* InN: HSE06 hybrid DFT calculated VBM–CBM gap 0.69 eV [expt.: band gap 0.7 eV (300 K, direct)]
* Hf$_{2}$GaC (P6$_{3}$/mmc, no. 194): PET-OMAD-S (machine-learned potential) min. optical phonon freq. at Γ (imag. as negative) 49.72 cm⁻¹
* YAgTe$_{2}$ (P2/m, no. 10): GGA-PBEsol reciprocal of the direction-averaged inverse hole effective mass 0.208 m_0, G$_{H}$ 17.45 GPa, aggregate Young's modulus Y (VRH) 45.66 GPa, ν$_{H}$ 0.308, polycrystalline longitudinal sound velocity 3.163 km/s
* Sr2ScSbO6 (C2/m): HSE06 hybrid DFT effective mass of electrons 0.58 m_0
* Ta3TiW4 (P4/mmm): GGA-PBEsol C$_{33}$ 340.2 GPa, C$_{44}$ 60.65 GPa, ν$_{H}$ 0.371, polycrystalline longitudinal sound velocity 4.466 km/s, polycrystalline transverse sound velocity 2.019 km/s, Θ$_{D}$ (elastic) 267.4 K
* BeZnS2 (Pmn21): HSE06 hybrid DFT calculated VBM–CBM gap 3.91 eV
* SnSi$_{5}$P$_{8}$ (Pm, no. 6): r2SCAN meta-GGA (remark: doubtful: the cells may differ in a second way, such as a distortion that only some of them made, so their differences needn't come from the stated change) D$_{calc}$ 2.646 g/cm^3, average nearest-neighbor distance 2.249 angstrom, length of lattice vector a 9.852 angstrom, lattice parameter b 3.610 angstrom, length of lattice vector c 10.19 angstrom, angle β between the conventional lattice vectors a and c 118.7 °
* Ca$_{6}$Sn$_{2}$O (Fm$\bar{3}$m, no. 225): SG4 B$_{0}$ 43 GPa
* CsLiMnTe$_{2}$ (I$\bar{4}$m2, no. 119), ε$_{biax}$ = +0.8% in the (001) plane: r2SCAN meta-GGA (remark: not the ground state) maximum local spin moment 4.561 Bohr magnetons, strain energy E$_{s}$ 0.554 meV atom⁻¹, half-trace of the in-plane stress tensor (compression negative) 0.332 GPa
* TlMgInI$_{2}$Br$_{4}$ (C2, no. 5): r2SCAN meta-GGA min. optical phonon freq. at Γ (imag. as negative) 29.10 cm⁻¹, relative permittivity ε$_{r}$ (electronic contribution, averaged over directions) 3.885, direction-averaged n(0) 1.971
* MgSnTe$_{2}$ (R$\bar{3}$m, no. 166): HSE06 hybrid DFT (remark: doubtful) calculated direct band gap 1.170 eV
* VBiO$_{5}$ (C2/c, no. 15): r2SCAN meta-GGA volume per atom 15.7 Å3/atom
* Ga$_{4}$BAs$_{5}$ (R3m, no. 160), uniaxial [11$\bar{2}$0] strain of -1%: AM05 (remark: doubtful: the gap is so narrow that the bands may be crossed or inverted) calculated direct band gap 0.074 eV
* CuBC$_{4}$N$_{4}$ (P$\bar{4}$3m, no. 215), ε$_{biax}$ = -0.8% in the (001) plane: DFT-LDA calculated VBM–CBM gap 3.33 eV
* TiCo2Ge (Fm-3m), +1% biaxial strain in the (110) plane: GGA-PBEsol DOS near E$_{F}$ (about ±0.2 eV) 0.406 states/eV per atom, mean Fermi velocity ⟨v$_{F}$⟩ 2.569 10⁵ m/s, spin polarisation near the Fermi level 27.39 %, maximum local spin moment 1.017 Bohr magnetons, strain energy E$_{s}$ 2.704 meV atom⁻¹, half-trace of the in-plane stress tensor (compression negative) 3.590 GPa
* ZnTiF$_{6}$ (Fm$\bar{3}$m, no. 225): PET-MAD-S 1.6 (machine-learned potential) E$_{f}$ -3.29 eV/atom